Crystal	Symmetry	System	Theory	Remark	Result
α-cristobalite SiO2(101) with 4.9 single silanols per nm²	-	band of the bend of CH bonded to two C and Ir (the 4th highest in wavenumber of 5 such; 2 modes per cell) at the reacting site after the step O-H* + Ir(MeCp)(chd) → O-Ir(chd)* + MeCpH (chd = 1,3-cyclohexadiene), 1.6 nm² cell	DFT (PBEsol)	not checked against measurements; the product may have lower forms; rough, from few k-points	infrared band strength per cell, summed over the two in-plane axes 2.6 km/mol
α-AlF3(11-20)	-	reaction Al* + 3 F* + 3 HI(g) → Al vacancy + AlI3(g) + 3 HF(g) at a top Al atom (originally bonded to 5 F), 1.39 nm² cell	HSE06-D3(BJ)//r2SCAN+rVV10	r2SCAN+rVV10 missed its lab check on which materials etch	overall ΔE per removed atom 4.47 eV
hydroxyl-terminated monoclinic HfO2(-111) with 2.3 terminal and 2.3 bridged OH per nm²	-	band of the symmetric Hf-O stretch of OH bonded to two Hf (mixed with the bend of OH bonded to two Hf; Hf-O stretch of OH bonded to two Hf; 2 modes per cell) at the reacting site before the step O-H* + O-HfCl3* → (O)2HfCl2* + HCl (earlier: HfCl4 binds at O-H and loses Cl as HCl), computational cell 1.3 nm² in area	DFT (PBEsol)	not checked against measurements; less sure, as it couples to atoms that were held	infrared band strength per cell for out-of-plane polarisation 31 km/mol
bare, unpassivated (110) GaAs	-	surface Ga atom (bonded to 3 As, and to Cl of the adsorbate; 0.2 Å below the adsorbate-free surface's top heavy atom) beside reacted SiHCl3 (split into Cl2HSi (on As) and Cl (on Ga)), coverage = 0.74/nm2	r2SCAN ΔSCF on r2SCAN+rVV10 geometries	its lab check passed, but had no case like this; its calibration, in a metal, may not carry over; other products may be lower	BE(Ga 2p3/2) relative to E_vac of the surface prior to adsorption (single-line experimental calibration) 1121.98 eV
amorphous In2O3	-	In atom (bonded to 6 O; to 5 O without the defect; 3.72 Å from the defect) at interstitial H (charge -1; as H on metal; nearest metals In at 1.9 Å, In at 2.0 Å, In at 2.8 Å, In at 3.0 Å and In at 3.3 Å)	r2SCAN meta-GGA	such values missed their lab check, which had only other elements; a learned potential made the glass; usually not the lowest form at this charge	quadrupole coupling constant C_Q of ¹¹⁵In 177 MHz; electric-field-gradient (EFG) asymmetry η 0.74
beta-Si3N4	P63/m	Ga on Si's site, neutral, 1 unpaired electron	r2SCAN + T-matrix	not checked against measurements; leaves out scattering by the defect's spin or reorientation; this method makes the pure crystal's conductivity far too high; sensitive to a small gap between the defect's levels	lowest resonant phonon-scattering frequency, sharp or broad, from the scattering phase shifts 5.0 THz
the reaction Rh(C2H4)2(acac)* → Rh(C2H4)(acac)* + C2H4* on Rh(211) precovered with 7.9 NH per nm²	-	1.78 nm² cell, acac: acetylacetonate	rev-vdW-DF2	this method missed its lab check on clean surfaces' barriers; a lower path, on which other bonds change too, may exist; it binds differently on the clean surface	transition-state energy relative to that on the clean surface, both referenced to the gas phase 2.99 eV
clean SnO2(110) (rutile)	-	ligand transfer O* + NbCl5 → O-NbCl4* + Cl*, which hands Cl to a top Sn atom (originally bonded to 5 O), periodic surface cell, 1.29 nm² in area	rev-vdW-DF2//r2SCAN+rVV10	not checked against measurements; sensitive to the slab's thickness	product energy with respect to the separated reactants -2.52 eV
cell of 16 BaO formula units in the NaCl structure with 2 Mg substituting for Ba	-	one SQS configuration, stress-free cell, SG Cm, axes ordered a ≤ b ≤ c (pseudocubic), single domain, 0 K, fixed strain	r2SCAN+rVV10 with PBEsol's Born charges and ε∞	this method missed its lab check	smallest principal component of the static permittivity tensor 26.1; middle principal value of the diagonalised static permittivity tensor 26.3; static dielectric constant ε_s (largest principal component) 27.4
wurtzite GaN	P63mc	Al on Ga's site next to a vacancy of Ga, charge -2, C1 symmetry, local vibrational mode: the highest of 5 found about its light atoms, mainly a stretch of N-Al	HSE06 at r2SCAN's lattice	-	harmonic frequency 851 cm-1
4H-SiC	-	defect pair of Si-site Al and Si on the C site, 4H polytype, charge 0, spin 1/2, on the quasi-cubic site of C and the quasi-cubic site of Si, about C3v symmetry, nucleus: C with 3 Si at 1.85 to 1.87 Å and 1 Al at 1.93 Å, 3.14 Å from the atom with the most spin, mean of 3 alike	PBEsol on HSE06 geometries	-	isotropic ¹³C hyperfine coupling constant 17.4 MHz; ¹³C anisotropic hyperfine parameter b (A∥ = a + 2b) 5.83 MHz; spin density integrated over the atom's Voronoi cell 0.060 electrons
cubic CdTe	F-43m, #216	Cu_i at the Cd-core interstitial-type Frank partial, (111) stacking fault bounded by a 1/3⟨111⟩ partial running along ⟨110⟩, minimum-energy core found, linear defect density 1 per 18.5 Å	dielectric-dependent r2SCAN hybrid on r2SCAN geometries	the same calculation in r2SCAN missed its lab check in Si; includes the potential of a charged line, which depends on the cell	binding energy to the dislocation in charge state +1 (positive = attractive) 0.64 eV
gallium zinc oxide (amorphous, 2 Ga per 1 Zn)	-	O atom (neighbours Ga at 1.87 Å (which has 4 O), Ga at 1.89 Å (4 O), Ga at 1.95 Å (5 O)), defect-free, melt-quenched sample 4, broadened by 1 eV, energy scale aligned to the experimental peak of ZnO	r2SCAN with a full core hole	such values missed their lab check; a learned potential made the glass	leading-edge position of the O K-edge XAS at σ_abs = 0.25 Mb 532.84 eV; intensity-weighted mean energy of the O K-edge absorption (528–548 eV) 538.60 eV; position of the 1st of 2 absorption peaks at the O K edge 534.7 eV; energy position of oxygen K-edge XANES peak 2 of 2 537.5 eV
the aqueous cleavage of the Ge-Si bond of Ge(SiH3)(OH)2-SiH3 (a cluster model of SiGe) by water	-	1 further explicit water, in pure water, direct path with no adduct	DLPNO-CCSD(T)/CBS//B3LYP-D4 plus ωB97M-V/SMD solvation	this method missed its lab check; ωB97M-V's barriers for Ge and SiGe are far above those from measured etch rates	overall free-energy barrier ΔG‡ (25 °C, largest climb from the reactants or any earlier minimum) 181.6 kJ mol⁻¹; common logarithm of the transition-state theory (TST) rate per bond per second in pure water at 25 °C -19.0
wurtzite AlN	-	defect pair of Al-site Si and an Al monovacancy, N↑ − N↓ equivalent to 3 μB at q = +1 and 2 μB at q = 0	DD-r2SCAN	the spin is unsure; from an extrapolated curve; such barriers missed their lab check, and real ones can be far lower	ΔE_b for hole capture, q = 0 (classical, from potential energy curves along the configuration coordinate) 0.48 eV
cubic Pt	Fm-3m, #225	Be substituting for Pt at an intrinsic stacking fault (ISF) on (111)	r2SCAN meta-GGA	this method missed its lab check; a lower structure may be missing	change in fault energy per 1% of sites, estimated for a dilute random solid solution -2.4 mJ/m²
N on Si's site near the interface of nitrided SiO2 on Si(001)	-	distance from interface 1 into the Si: 2.6 Å	TASK	one site in one model; includes a wider rearrangement of the stack; its rebonding leaves an atom further out short of a bond; the same calculation in HSE06 missed its lab check	+1/0 CTL with respect to the VBM of Si 0.11 eV
interstitial Ru in amorphous MgAl2O4	-	electron chemical potential at midgap	DD-PBE0 on r2SCAN geometries	not checked against measurements; a learned potential made the glass	thermodynamically stable charge state 2 e
amorphous ZnSnO3	-	reaction Zn-O + H2O → Zn-OH + H-O of one molecule with one Zn-O bond, at one 2.06 Å bond picked as typical, with the attacked Zn bonded to 4 O, and the leaving O to 3 Zn and 1 Sn at angles of 86°, 109° and 118° to the bond	PBE0-D3(BJ) on r2SCAN+rVV10 geometries	a learned potential made the glass	computed E_g (Γ point, unreacted cell without the molecule) 3.16 eV; computed Γ-point electronic gap of the cell in the initial state (molecule in place, not yet reacted) 3.13 eV; computed supercell bandgap at the Γ point in the transition state 3.02 eV; computed band gap E_g of the simulation cell (Γ point, product) 3.01 eV
one lead atom adsorbed on a 1T-phase PtSe2 monolayer	-	-	transition-state theory on r2SCAN+rVV10	this method missed its lab check on barriers; may depend on the cell and k-mesh; only a scale, as the barrier is under 3 kT	k_hop per path along the easiest direction (T = 25 °C) 1.3e+11 s⁻¹; k_hop per path along the easiest direction (T = 100 °C) 2.1e+11 s⁻¹; k_hop per path along the easiest direction (T = 250 °C) 3.4e+11 s⁻¹; k_hop per path along the easiest direction (T = 400 °C) 4.5e+11 s⁻¹
CHOH adsorbed on Ru(0001) precovered with 0.6 cymene per nm²	-	1.59 nm² cell, cymene: p-cymene	r2SCAN+rVV10//rev-vdW-DF2	the same calculation in rev-vdW-DF2 missed its lab check on clean surfaces; an adsorbed state may be short-lived; the clean surface's cell may differ in width	coverage-induced change in adsorption energy from the clean surface (positive if weaker) 0.16 eV
cubic AuAl2	Fm-3m, #225	free-standing wire, 0.83 nm across and running along [100],, periodic Al12Au6 cell of 18 atoms, current parallel to the wire, at 300 K	PBEsol + non-self-consistent spin-orbit coupling on rescaled r2SCAN geometries	not checked against measurements	ballistic conductance 3.29 G₀; area-specific ballistic conductance G_bal/A 0.472 ×10¹⁵ S/m²; (G_bal/A)/(G_bal/A)_bulk 0.713; σ/σ_bulk in the constant relaxation time approximation with τ = τ_bulk 0.368
underdense amorphous InGaZnO4 of density 5.53 g/cm³	-	O atom (bonded to 4 In; 2.54 Å from the defect) at an O vacancy (charge 0; the missing O was bonded to 2 In and 2 Ga; nearest metals Ga at 1.8 Å, In at 1.9 Å, Ga at 2.4 Å, In at 2.6 Å and Ga at 3.4 Å)	LAK on r2SCAN geometries	such values missed their lab check; a learned potential made the glass	¹⁷O quadrupole coupling constant (C_Q) -1.67 MHz
bare Si(100), with buckled dimers (p(2×2))	-	one impact of a neutral 25 eV Xe atom, incident along the normal, aimed at a point 0.1 Å from the highest Si atom, on a line that passes 0.10 Å from Si at the top and 1.82 Å from Si 1.4 Å below the top, slab at 0 K	r2SCAN meta-GGA	not checked against measurements; the slab is thin for this impact; not converged with the k-mesh; one trajectory, not a mean	post-impact energy of the relaxed slab and all species leaving it, kinetic energy excluded, with respect to the original slab and the isolated projectile 6.15 eV
copper at the Σ19 (331)[1-10] symmetric tilt grain boundary in fcc aluminum	-	interstitial solute, 1.15×10¹⁴ atoms/cm²	LAK + Landauer transport	the same calculation in r2SCAN missed its lab check on pure metals' clean boundaries; may not be converged	ΔRA relative to the clean boundary 0.022 fΩ m²; area-normalized resistance 0.404 fΩ m²; electron reflection coefficient R (mean) 35.2 %; Landauer conductance divided by cross-sectional area 0.8719 ×10¹⁵ S/m²
bare α-Al2O3(0001)	-	C atom (bonded to 3 H and N; one of 4 alike) of intact adsorbed Zr(NEtMe)4, coverage 0.73 per nm²	r2SCAN ΔSCF on r2SCAN+rVV10 geometries	not checked against measurements	shift in C 1s binding energy from C bonded to 3 H and N in gas-phase Zr(NEtMe)4 (mean over 4 atoms) -0.28 eV; initial-state part of the C 1s shift (relative to C bonded to 3 H and N in gaseous Zr(NEtMe)4, a mean over 4 such atoms) 0.57 eV; final-state (screening) part of the C 1s shift (relative to C bonded to 3 H and N in gaseous Zr(NEtMe)4, a mean over 4 such atoms) -0.85 eV
amorphous HfO2 film on amorphous InGa3Zn2O8	-	In atom (bonded to 3 O at 2.08 to 2.16 Å and 1 N at 2.16 Å; bonded to the added N; 6.0 Å into the amorphous InGa3Zn2O8 from the other interface) at an O vacancy with added N (charge -1; 6.2 Å into the amorphous InGa3Zn2O8 from the interface) in a stack	HSE06 ΔSCF	atoms' shifts narrowly missed their lab check; one small model of the interface; includes a wider rearrangement of the stack	In 3d binding energy shift relative to the average inside the defect-free amorphous InGa3Zn2O8 -0.07 eV
Si–Si bond cleavage by aqueous NH2O⁻ at the (100)-like SiF2-Si edge site of the H-terminated Si10 cage cluster	-	3 additional explicit water molecules, 1 M etchant, associative mechanism	PBE0-D3(BJ)/SMD//B3LYP-D4	this method missed its lab check; in ωB97M-V/SMD it lies below a neighboring minimum, so is no barrier from that side	free energy of the third activated complex (H transfer) relative to the sum of the individual reactant free energies at 25 °C -21.8 kJ mol⁻¹
wet-chemical oxidation of the In-P bond in InP (In(OH)2(H2O)-PH2 cluster) by aqueous H2O2 containing H3O⁺	-	1 mol dm⁻³ preassociated etchant, 3 further water molecules treated explicitly, oxidation in more than one elementary step	ωB97M-V/C-PCM//B3LYP-D4	this method missed its lab check; probably too high, as this functional overestimates saddles with a long O-O bond; includes the metal's uptake of water; the metal may hold too few waters	Gibbs energy of the first transition state relative to the separated reactants, P-O forms, O-O breaks and 2 H transfers, 25 °C 21.7 kJ mol⁻¹
indium gallium oxide (amorphous, 3 In per 1 Ga)	-	interstitial H (charge -1)	r2SCAN meta-GGA	not checked against measurements; a learned potential made the glass; without the cell's charged background, about 0.2 eV higher per unit of positive charge; with the core hole its sign may differ; some sites may ionize in a larger cell; some sites aren't minima in HSE06; some sites include a lasting rearrangement of the glass; most sites probably have a lower form	initial-state O 1s core-level shift (CLS) in binding energy versus the same atoms in the pristine host, averaged first over O within a 4 Å radius of the defect and then over 34 defect sites -0.11 eV; initial-state O 1s BE shift (avg. over O within 4 Å of the defect vs. same atoms without it, min. of 34 sites) -0.23 eV; initial-state ΔE_B(O 1s) (mean for the defect's O neighbors within 4 Å, referenced to the same atoms in the defect-free cell, highest of 34 sites) 0.07 eV
cubic CoSi	P213, #198	substrate-free layer, 1.75 nm thick, parallel to the (100) plane, thickness: 32 atomic layers, both terminations: Co/Si, cut 0.87 Å above the next Co/Si layer, top-face adsorbate: O (ordered, 5.2 atoms/nm²), T: 300 K, current: in-plane <100> axis of higher conductance	RPBE on rescaled r2SCAN geometries	not checked against measurements	ballistic conductance per unit width 4.21 G₀/nm; area-specific ballistic conductance G_bal/A 0.183 ×10¹⁵ S/m²; (G_bal/A)/(G_bal/A)_bulk 2.43; σ/σ_bulk in the constant relaxation time approximation with τ = τ_bulk 1.97; majority-spin ballistic conductance fraction G_maj/(G_maj + G_min) 57 %
CO/fluorinated hexagonal La2O3(0001), 15.0 nm⁻² F	-	molecularly adsorbed at 0.83 per nm²	r2SCAN+rVV10	not checked against measurements; one of several forms of this termination; the surface is metastable, as it has a lower form	adsorption energy E_ads (negative = exothermic) -0.34 eV